Simulation summary

F replacing O complexed with Si replacing La (FO–SiLa) in hexagonal La$_{2}$O$_{3}$ (charge +1, spin 1/2, on the O site with 6 La at a mean 2.73 Å, about C1 symmetry, nucleus: La with 7 O at 2.33 to 2.77 Å, 6.69 Å from the atom with the most spin) was studied in PBEsol on HSE06 geometries (remark: hardly checked against measurements for such a metal; this charge is never the stable one; the cell is far too small for this state; the orbital term is left out, and may be large; the isotropic part lacks core polarization), where its isotropic ¹³⁹La hyperfine coupling a equals 26.1 MHz and its axial ¹³⁹La hyperfine coupling b (A∥ = a + 2b) equals -0.37 MHz.